Simulation summary

r2SCAN gives a Rb atom occupying a Ba lattice site (Rb<sub>Ba</sub>) in K2NiF4-type ZrBa<sub>2</sub>O<sub>4</sub> (substitution level 1/10) a total spin magnetic moment of the cell of 1 μB and a largest on-site spin moment of 0.098 μB.
LDA predicts that a Te atom occupying an I lattice site (Te<sub>I</sub>) (site 2 of 3) in germanium diiodide (R-3m, No. 166) (doped with 4.17% tellurium) (remark: doubtful: the moment doesn't fit the electron count, so bands are partly filled on this k-mesh) has a total spin magnetic moment of the cell of 0.567 μB and a largest on-site spin moment of 0.082 μB.
r2SCAN50 gives a neutral Mg vacancy (V<sub>Mg</sub>) (site 1 of 3) in Cd<sub>3</sub>Mg<sub>3</sub>S<sub>5</sub>Se (Pm, No. 6) (24-atom supercell) (remark: doubtful) a total spin magnetic moment of the cell of 2 μB.
r2SCAN gives a neutral native O interstitial (O<sub>i</sub>) in IrRb<sub>4</sub>O<sub>4</sub> (C2/m, No. 12) (36-atom supercell) a total spin magnetic moment of the cell of 12 μB and a largest on-site spin moment of 1.355 μB.
rVV10 gives Cd substituting for Cu (site 2 of 2) in Cu2SnCl6 (R3) (1 in 8) (remark: doubtful: the moment doesn't fit the electron count, so bands are partly filled on this k-mesh) a total spin magnetic moment of the cell of 0.748 μB and a largest on-site spin moment of 0.113 μB.
r2SCAN+D3(BJ) predicts that a Ti atom occupying a Sc lattice site (Ti<sub>Sc</sub>) in Sc<sub>2</sub>S<sub>2</sub>Se (Immm, No. 71) (substitution level 1/18) has a total spin magnetic moment of the cell of 1 μB and a largest on-site spin moment of 0.788 μB.
mTASK gives a Br atom occupying a Cl lattice site (Br<sub>Cl</sub>) in cesium sodium iron chloride (I4/mmm, No. 139) (substitution level 1/18) a total spin magnetic moment of the cell of 15 μB and a largest on-site spin moment of 4.204 μB.
r2SCAN predicts that a neutral Sn vacancy in Rb2Sn2O3 (R-3m) (28-atom cell) (remark: doubtful: the moment doesn't fit the electron count, so bands are partly filled on this k-mesh) has a total spin magnetic moment of the cell of 1.482 μB and a largest on-site spin moment of 0.107 μB.